When the Ca-Pt-In-Ga compound CaPtInGa (Cmc21) is calculated with r2SCAN, the reflectance at 450 nm is 51 %, the reflectance at 550 nm is 50 %, the reflectance at 633 nm is 56 % and the reflectance at 650 nm is 56 %.